First-principles data

r2SCAN predicts that the S–F complex (S_C–Fᵢ) in 4H-SiC (4H structure, charge state +1, at the carbon site coordinated by 4 silicon atoms at 1.88 to 1.90 Å) (remark: such values missed their lab check) has a mean C 1s BE shift vs. defect-free bulk in the initial-state approximation (2 atoms 2.6 Å from the defect centre, lower-valued of 2 groups at this distance) of 0.10 eV, an initial-state ΔEB(C 1s) w.r.t. perfect crystal (avg. of 2 atoms at r = 2.6 Å from defect center, higher-valued of 2 site types at this r) of 0.41 eV, an initial-state C 1s BE shift vs. pristine bulk (one atom at 3.5 Å from the defect center, lower-valued of 2 distinct environments there) of -0.06 eV, an initial-state ΔEB(C 1s) w.r.t. perfect crystal (avg. of 2 atoms at r = 3.5 Å from defect center, higher-valued of 2 site types at this r) of 0.64 eV, a C 1s core-electron binding energy shift ΔCEBE referenced to defect-free bulk (initial-state model, mean of 2 atoms at a distance of 3.9 Å from the defect centre) of 0.62 eV and an initial-state shift in C 1s core-electron binding energy (ΔCEBE) from its perfect-crystal value, for a single atom 4.1 Å from the defect center of 0.58 eV.